Simulation summary

| Compound | Symmetry | System | Method | Remark | Result |
|---|---|---|---|---|---|
| 4H-SiC | P63mc | B on Si's site next to S on C's site, in its lowest form at each charge | HSE | not checked against measurements | algebraically smallest eigenvalue of Pij, the elastic dipole tensor, in the 0 charge state (positive if the crystal expands) 2.8 eV; intermediate eigenvalue of the elastic dipole tensor in charge state 0 (positive for lattice expansion) 4.1 eV; P1 in the 0 charge state (elastic dipole principal values ordered P1 ≥ P2 ≥ P3, positive for dilatation of the crystal) 6.3 eV |
| niobium on the hafnium site near the interface of a-HfO₂ on a-SiO₂ | - | 0.2 Å into the amorphous HfO2 from interface 2, at a site bonded to 7 O, Fermi level at the VBM of amorphous HfO2, against bcc Nb and hcp Hf | r²SCAN | one site in one model; includes a wider rearrangement of the stack; not converged with the cell's size; not checked against measurements | E_form(q = -3) 13.83 eV; E_form(q = -4) 18.47 eV |
| surface-fluorinated monoclinic ZrO₂(1̄11) (F coverage: 18.0 atoms/nm²) | - | reaction Zr* + 4 F* + 4 H2O(g) → Zr vacancy + Zr(OH)4(g) + 4 HF(g) at a top Zr atom (originally bonded to 6 F; already out on the surface, 6.4 Å from its lattice site), in a rebuilt form of the surface, 1.33 nm² cell | r2SCAN+rVV10 | this method missed its lab check on which materials etch; the surface has many rebuilt forms, and lower ones may exist; the surface is metastable, as it has a lower form | ΔE_rxn per atom removed (overall reaction) 4.92 eV |
| amorphous InGaZn₄O₇ capped with amorphous HfO₂ | - | Ga atom (bonded to 3 O at 1.76 to 1.80 Å; 1.8 Å from the defect's centre; 2.7 Å into the amorphous InGaZn4O7 from the interface) at an O vacancy (charge +2; 2.0 Å into the amorphous InGaZn4O7 from the interface) in a stack | HSE | one small model of the interface; includes a wider rearrangement of the stack; atoms move off their sites | q_Ga (IAO, ground state) 1.05 e |
| breakup of surface-bound (CH₃)₂NNH₂ into adsorbed N(CH₃)₂ and NH₂ fragments on the (0001) face of ruthenium already carrying 2.9 CH₂CHCH₂ per square nanometer | - | 1.02 nm² cell | RPBE//rev-vdW-DF2 | the reactant is unbound in this method, so this means little | activation energy from the adsorbed reactant 0.54 eV |
| divanadium nitride (V₂N) | P3̄1m, No. 162 | vacancy-assisted hafnium migration, on V's site, paired with a vacancy of V | optB86b-vdW on r2SCAN geometries | the same calculation in r2SCAN missed its lab check | diffusion activation energy at constant vacancy concentration 2.34 eV |
| Ir(CH₂CHCH₂)(CO)₃* dissociation to Ir(CH₂CCH₂)(CO)₃* + H* on O/Ir(111) with 7.4 O atoms/nm² | - | 1.61 nm² cell | r2SCAN+rVV10//rev-vdW-DF2 | the same calculation in rev-vdW-DF2 missed its lab check on clean surfaces' barriers; a ligand is bound by another atom than usual; an adsorbed state may be short-lived; the barrier may be far too high, as the path may not begin at the reactant's lowest pose | activation energy from the adsorbed reactant 0.74 eV |
| IrCl3 adsorbed on Si-terminated IrSi(011) (axes b < a < c) precovered with 8.3 I per nm² | - | 1.57 nm² cell | r2SCAN+rVV10//rev-vdW-DF2 | the same calculation in rev-vdW-DF2 missed its lab check on clean surfaces; the layer rearranges into a higher form than its reference, and a lower one may exist; it may split as it lands; a bond is so stretched that an adsorbate may be little more than its pieces; an adsorbed state may be short-lived; the clean surface was searched harder than the layer | adsorption energy penalty vs. the clean surface (positive = weaker binding) 2.33 eV |
| N₂H₄* dissociation to NH₂NH* + H* on I/Mo(321) with 6.3 I atoms/nm² | - | 1.11 nm² cell | rev-vdW-DF2 | this method missed its lab check on clean surfaces' barriers; the barrier may be too high, as the path starts above the reactants' lowest state | activation energy from the adsorbed reactant 0.62 eV; ETS − E(separately adsorbed products) 1.40 eV; transition-state energy relative to that on the clean surface, both referenced to the gas phase 0.50 eV |
| amorphous InGaZnO₄ bearing 6.9 OH groups per square nanometer | - | F atom (in F4W; bonded to W; accepting an H bond from O; one of 3 alike) of the adsorbed product of the step O-H* + O-WF5* → (O)2WF4* + HF (earlier: WF6 binds at O-H and loses F as HF), coverage 0.86 per nm² | r2SCAN+rVV10 | one small patch, and a learned potential made the glass; the surface is metastable, as it has a lower form; the product may have lower forms | bonded F–W distance 1.92 Å; H···A distance as acceptor A in O–H···A 1.77 Å; Δz above the uppermost heavy atom of the adsorbate-free surface 0.5 Å |
| SiH₂I₂(a) → SiH₂I(a) + I(a) on Si-terminated Mo₃Si(110) predosed to a coverage of 8.9 Cl atoms/nm² | - | 1.35 nm² cell | harmonic transition-state theory on RPBE//rev-vdW-DF2 | it may split as it lands; the layer rearranges into a higher form than its reference, and a lower one may exist; the reactant is unbound in this method, so this means little | log10 of the rate constant of the forward reaction in s⁻¹ at 200 °C -34.5; log10 of the rate constant of the forward reaction in s⁻¹ at 300 °C -26.4; log10 of the rate constant of the forward reaction in s⁻¹ at 400 °C -20.7 |
| cadmium telluride (CdTe) | - | palladium substituting for cadmium, with the pure elements as reservoirs | HSE | a hybrid suits this metal reservoir poorly; not checked against measurements | energy of defect formation with the Fermi level at the gap centre 1.63 eV; thermodynamically stable charge state at EF = E_VBM + Eg/2 -1 e; energy of formation for net charge +1 with the electron chemical potential at the VBM 1.55 eV; energy of formation for net charge 0 with the electron chemical potential at the VBM 1.68 eV; energy of formation for net charge -1 with the electron chemical potential at the VBM 2.42 eV; energy of formation for net charge -2 with the electron chemical potential at the VBM 3.98 eV |